DFT results

crystal  symmetry  theory  formation energy [eV/atom]
CsCmTe2  P6_3/mmc  r²SCAN+rVV10  -1.58
ZnScNpO6  P-31c  r2SCAN  -2.67
Cs2PdPo2  Immm  r²SCAN+rVV10  -0.81
CaPd6Al4  P-6m2  r2SCAN  -0.86
CsUBr6  R-3m  r²SCAN+U  -1.59
YPd14Bi  P4/mmm  r2SCAN  -0.27
Ca2Mg2Al15  R-3m  r2SCAN  -0.10
CHKN2  P2_12_12_1  r²SCAN+rVV10  -0.41
Fe2Rh3Ir5  C2/m  r2SCAN  -0.08
RbYMgTe3  Cmcm  r²SCAN+rVV10  -1.44
Y8CSe4S3  R-3m  r2SCAN  -2.00
C12H8CoCuN8O4  C2/c  r²SCAN+rVV10  -0.12
Ba3Ta2N5F2  I4/mmm  r2SCAN  -1.93
Yb2C3  I-43d  r2SCAN  -0.32
Rh3IrZn4  P4/mmm  r2SCAN  -0.37
Fe4(C2O4)(PO4)2·2H2O  P21/c  r²SCAN+U+rVV10  -1.70
LiFeN  Pnma  r2SCAN  -0.40
MnCoRhSb  F-43m  r2SCAN  -0.33
LiTl2CmCl6  P-1  r²SCAN+rVV10  -1.95
Pb2CuO2Cl2  I4/mmm  r²SCAN+rVV10  -1.22
TcAl12  Im-3  r2SCAN  -0.17
Ra(OH)2·H2O  Pmc2_1  r²SCAN+rVV10  -1.61
Zr2IrAl  P2_1/m  r2SCAN  -0.75
CsAg2YBr6  R3  r²SCAN+rVV10  -1.42